Calculated properties

Formula	Symmetry	Case	experiment	Functional	Remark	Result
Y3Na3Se5S	Cm	-	-	r2SCAN	doubtful	CBM effective mass 0.53 m_0
Mn6Ni16P7	Fm-3m	C substituting for P (site 1 of 2), 1 in 7	-	PBEsol	-	N(E) within ~0.4 eV of EF 0.561 states/eV per atom; spin polarisation in the vicinity of the Fermi level -9.14 %; total spin moment ms of the cell 22.92 μB; maximum local spin moment 3.370 μB
Al2AsSb	R3m	Sn substituting for Al (next to 3 As and 1 Sb), 1 in 14	-	PBE	-	calculated largest gap near EF 0.281 eV; calculated highest occupied to lowest unoccupied eigenvalue gap 0.000 eV
ordered ScGa0.5Al0.5O3	R3	-	-	PBEsol	-	ρ 4.600 g/cc; mean nearest-neighbor separation 1.938 Å; a 5.123 Å; lattice parameter c 13.47 Å; average distance from Ga to its 6 nearest neighbors 2.014 Å; average distance from Sc to its 6 nearest neighbors 2.118 Å
α-CaH2	-	(010) surface plane, 8.9 Å film	-	PBE	-	CBM depth below vacuum 1.24 eV
15R-ZnS	-	(11-20) surface plane, 7.7 Å film	ZnS (phase not stated): electron affinity 4 eV	PBE	-	CBM depth below vacuum 3.62 eV
GeSi2C2Sn	P3m1	Bi substituting for Sn (site 2 of 2), 16.7% Bi	-	r2SCAN	-	a 3.511 Å; lattice parameter c 17.78 Å; average distance from the impurity site to the 4 nearest atoms 2.383 Å; volumetric strain based on volume per atom 1.609 %
NbP2	C2/m	(100) surface plane, 3.9 Å film	-	PBE	doubtful: it includes the strain energy of another functional's geometry	surface energy γ 2.06 J m-2